r2SCAN predicts that dilute-limit Os incorporation in OsV15B16 (Pmm2) has an enthalpy of solution of the dopant of 0.20 eV, an E_sol(dopant) at the solubility limit of 0.20 eV, an impurity relaxation volume Ω_rel of 1.2 Å³ and a solute-vacancy binding energy of 0.90 eV.

r2SCAN gives a dilute Sb solute in Cu24Ge7Sb (Imm2) an enthalpy of solution of the dopant of 0.52 eV, an E_sol(dopant) at the solubility limit of 0.52 eV, an impurity relaxation volume Ω_rel of 8.3 Å³ and a solute-vacancy binding energy of 0.23 eV.

r2SCAN predicts that dilute-limit U incorporation in Zr7UB16 (P6/mmm) has an enthalpy of solution of the dopant of -0.17 eV, an E_sol(dopant) at the solubility limit of 1.62 eV and an impurity relaxation volume Ω_rel of 7.1 Å³.